When TeSe5 (P1) is calculated with GGA-PBEsol, the mean interatomic distance between selenium and its 2 nearest neighbouring atoms is 2.498 Å.
We ran PBE+D3(BJ) on Ge2SeS3 (Cm) and found that its mean interatomic distance between selenium and its 2 nearest neighbouring atoms is 2.377 Å and its mean interatomic distance between sulfur and its 2 nearest neighbouring atoms is 2.248 Å.
We ran GGA-PBEsol on Sn4Se5S3 (P1) and found that its mean interatomic distance between selenium and its 2 nearest neighbouring atoms is 2.546 Å.
We ran PBE+D3(BJ) on Sb8Te3Se2S7 (Pm) and found that its mean interatomic distance between selenium and its 2 nearest neighbouring atoms is 2.733 Å and its mean interatomic distance between tellurium and its 2 nearest neighbouring atoms is 2.933 Å.